Simulation summary

Ta(CH3)3Cl2 adsorbed on Si-terminated TaSi2(10-12) precovered with 3.9 N(CH3)2 per nm², 1.53 nm² cell
functional: rev-vdW-DF2
remark: this method missed its lab check on clean surfaces
adsorption energy (negative if bound): -0.48 eV

amorphous phase of In-Ga-Zn-O with 1:3:2 cation stoichiometry, O atom (neighbours Ga at 1.85 Å (which has 4 O), Zn at 1.88 Å (4 O), Ga at 1.92 Å (4 O)), quenched, defect-free, sample ID 8, 1 eV broadening applied, energy calibrant: measured ZnO peak
functional: r2SCAN with a full core hole
remark: not checked against measurements; a learned potential made the glass
peak cross-section of the O K-edge absorption (1st of 3 peaks): 1.44 Mb
peak cross-section of the O K-edge absorption (2nd of 3 peaks): 0.94 Mb
peak cross-section of the O K-edge absorption (3rd of 3 peaks): 0.39 Mb